| Formula | System | Method | Remark | Result |
|---|---|---|---|---|
| cyclo[CH2CH2CH2CH2CH2CH2] adsorbed on Si-terminated tetragonal WSi2(112) | - | rev-vdW-DF2 | - | change in zero-point vibrational energy (ZPVE) upon adsorption 0 eV; sum of net atomic Bader charges over the adsorbate -0.06 e; ΔΦ (after minus before adsorption) at one adsorbate per 1.24 nm² -0.10 eV; wavenumber of the stiffest harmonic adsorbate mode 2957 cm⁻¹ |
| the gas-phase reaction Al(N(CH3)2)(C2H5)2 → Al(N(CH3)2) + CH3CH2CH2CH3 | - | CCSD(T)//PBE0-D3(BJ) | not checked against measurements | molar enthalpy of reaction at 298 K 94.2 kJ/mol |
| amorphous oxide with a metal composition of In:Ga:Zn = 1:1:4 | O atom (of a hydroxyl; neighbours Zn at 2.07 Å (which has 4 O), In at 2.22 Å (5 O); H at 0.998 Å; 1.0 Å from the defect) at interstitial H (charge +1; as a hydroxyl; nearest metals Zn at 2.5 Å, In at 2.6 Å, Ga at 2.7 Å, In at 2.8 Å and Zn at 2.9 Å) | HSE06 on r2SCAN geometries | such values missed their lab check; a learned potential made the glass | ¹⁷O quadrupolar coupling constant C_Q 3.93 MHz; η (EFG) 0.65 |
| the gas-phase reaction GaHMe2 → GaHMe + Me | - | CCSD(T)//PBE0-D3(BJ) | not checked against measurements | enthalpy of bond dissociation at 298 K 319.2 kJ/mol |
| wurtzite Ga₀.₇₅Sc₀.₂₅N with 16.7% Lu on the cation sublattice | fully relaxed, single Ga₂₈Sc₁₂Lu₈N₄₈ SQS | r2SCAN | not checked against measurements | static dielectric constant perpendicular to c at fixed strain 10.89; ε_33^S (static) 14.48 |
| dissociative electron attachment to gas-phase CF₃CHFCHF₂ yielding rearranged CF₃CHFCHF⁻ and F | parent molecule: 1,1,1,2,3,3-hexafluoropropane | CCSD(T)//ωB97X-D3(BJ) | not checked against measurements | thermochemical threshold at 0 K 2.25 eV |
| interstitial O in amorphous InGaZnO4 of low density (5.24 g/cm³) | at a site where it rests at charge 0 as a peroxide ion, with O bonded to Ga at 1.93 Å, In at 2.14 Å, and O bonded to In at 2.24 Å, Zn at 2.31 Å, In at 2.31 Å | DD-PBE0 | a learned potential made the glass; not checked against measurements, and a related check on crystals missed; a single hole may be bound too weakly; one site in one model | E_CBM - E(0/−) 1.01 eV; E_CBM - E(−/2−) 1.51 eV; acceptor ionization energy (0/−) 2.66 eV; E(−/2−) - E_VBM 2.15 eV |
| solid Zn(C4H11NO)(acac)2 (C4H11NO has SMILES CN(C)CCO) | molecular crystal, space group P-1, 2 formula units per primitive cell | PBE0-D4//rev-vdW-DF2 | the same calculation in rev-vdW-DF2 missed its lab check on differences between like compounds | energy of sublimation in the static-lattice approximation 134.6 kJ/mol; estimated sublimation enthalpy ΔH_sub at 298 K (static ΔE_sub − 2RT) 129.6 kJ/mol; D4 dispersion contribution to the static sublimation energy 117.8 kJ/mol |
| polar dissociation of an isolated NiHF molecule to NiH⁺ and F⁻ by electron impact | - | r2SCAN-D4//ωB97X-D3(BJ) | not checked against measurements | thermochemical threshold at 0 K 9.80 eV |
| binding of C₂O₄²⁻ to [Fe(C₂O₄)(H₂O)₄]⁺ in water to give [Fe(C₂O₄)₂(H₂O)₂]⁻ and 2 H₂O | ligand, in any protonation state: oxalate | ωB97M-V/SMD//B3LYP-D4 with 12 explicit outer waters | this method missed its lab check; the method's mean absolute error on like measurements is 1.8 log units | log K for binding at 25 °C 9.1; Δ_rG⦵(25 °C) -51.9 kJ/mol |
| wurtzite AlN doped with B (16.7% of all cation sites), with the dopants restricted to alternating c-planes | unstressed, Al₄₀B₈N₄₈ simulation cell, collective (uniform) polarization switching through a layered hexagonal intermediate structure | HSE06 on r2SCAN+rVV10 geometries | not checked against measurements | ΔE_sw (switching barrier) 315.6 meV per formula unit |
| Si₂Cl₆* → 2 SiCl₃* on the Si-terminated (112) surface of tetragonal MoSi₂ | - | harmonic transition-state theory on RPBE//rev-vdW-DF2 | the path may rise further; only an estimate, as no saddle converged | log10 k_b (s⁻¹ per site, unit coverages) at 300 °C -10.6; log10 γ at 300 °C, γ = reaction probability per gas-surface collision -17.1 |